## CoRh3Cu4Al8 (Imm2, orthorhombic)
PBEsol results
density of states within about 0.4 eV of the Fermi level: 0.130 states/eV per atom
energy of mixing from RhCuAl2 and CoCuAl2 in the Cmme structure: 4.094 meV/atom

## Ti7FeIn4N4 (P-6m2), far pair
PBEsol results
density of states within about 0.4 eV of the Fermi level: 0.549 states/eV per atom
spin polarisation near the Fermi level: -10.71 %
net spin moment of the cell: 4.25 μB
largest spin moment on one atom: 1.979 μB
interaction energy of the pair (negative for attraction): -0.086 eV

## Ni2Ge (P63/mmc)
PBEsol results
density of states within about 0.4 eV of the Fermi level: 0.565 states/eV per atom

## Zr3InC (Cmcm, orthorhombic), Ga_In center, 1 in 6
r2SCAN+SOC results
density of states within about 0.4 eV of the Fermi level: 0.597 states/eV per atom

## Zr2AgIn (I4/mmm, tetragonal), Mg_In center, 1 in 8
mBEEF results
density of states within about 0.4 eV of the Fermi level: 0.934 states/eV per atom

## ZrPdAg (P6_3/mmc, hexagonal), Pd_Zr× center, 36-atom cell
mBEEF results
density of states within about 0.4 eV of the Fermi level: 0.660 states/eV per atom

## HfFe4Al (F-43m, cubic), Zr_Hf center, 1 in 4
PBEsol results
density of states within about 0.4 eV of the Fermi level: 0.799 states/eV per atom
spin polarisation near the Fermi level: -0.39 %
net spin moment of the cell: 23.13 μB
largest spin moment on one atom: 1.620 μB

## Ti3C2Si (P63/mmc), S substituting for C, 1 in 16
LDA results
density of states within about 0.4 eV of the Fermi level: 0.343 states/eV per atom

## TaFePd14 (P4/mmm, tetragonal), V_Pd× center (site 5 of 5), 32-atom cell
PBEsol results
density of states within about 0.4 eV of the Fermi level: 0.995 states/eV per atom
spin polarisation near the Fermi level: -10.64 %
net spin moment of the cell: 8.423 μB
largest spin moment on one atom: 3.332 μB

## CoCu2Al4 (R-3m)
PBEsol results
density of states within about 0.4 eV of the Fermi level: 0.481 states/eV per atom
spin polarisation near the Fermi level: -13.02 %
largest spin moment on one atom: 0.598 μB

## Hf5Pt3 (P63/mcm)
MS-PBEl results
density of states within about 0.4 eV of the Fermi level: 0.846 states/eV per atom

## V5P3 (P63/mcm), neutral P-on-V antisite (8-fold site), 32-atom cell
r2SCAN+D3(BJ) results
density of states within about 0.4 eV of the Fermi level: 0.786 states/eV per atom